Simulation summary

Q: What does r2SCAN give for the (20-21) surface of Nb2SiC (space group P63/mmc)?
A: The E_surf is 2.16 J m⁻².

Q: What does r2SCAN+rVV10 give for LaCu3S3(01-15) surface (space group R-3c)?
A: The E_surf is 0.71 J m⁻².

Task: estimate the r2SCAN result for copper(I) nitrate(10-14) surface (space group R-3c).
Answer: E_surf 0.22 J m⁻²

Q: What does r2SCAN+rVV10 give for In2SnBi(111) surface (space group P4mm) (remark: perhaps lowered by a distortion)?
A: The E_surf is 0.44 J m⁻².

Task: estimate the r2SCAN result for MgAl2SiP4(010) surface (space group Pmn21).
Answer: E_surf 0.83 J m⁻²

Task: estimate the r2SCAN result for the (100) surface of La2Lu10Mg9Ga4Ge5Ta2O48 (space group I-4).
Answer: E_surf 2.60 J m⁻²

Task: estimate the r2SCAN+rVV10 result for Rh5Bi8(10-1) surface (space group P-1).
Answer: E_surf 0.72 J m⁻²

Task: estimate the r2SCAN+rVV10 result for Cu3BS3(110) surface (space group Pnma).
Answer: E_surf 0.57 J m⁻²

Q: What does r2SCAN give for Na7Be8MnSiO4(AsO4)7(001) surface (space group C2) (remark: perhaps lowered by a distortion)?
A: The E_surf is 1.10 J m⁻².

Q: What does r2SCAN+rVV10 give for a (100) slab of Pb2MoO4(SO4) (space group I-4)?
A: The E_surf is 0.69 J m⁻².

Task: estimate the r2SCAN result for the (001) surface of ZrRuTe (space group P4/nmm).
Answer: E_surf 0.07 J m⁻²

Task: estimate the r2SCAN result for indium arsenate(111) surface (space group Cmcm).
Answer: E_surf 0.89 J m⁻²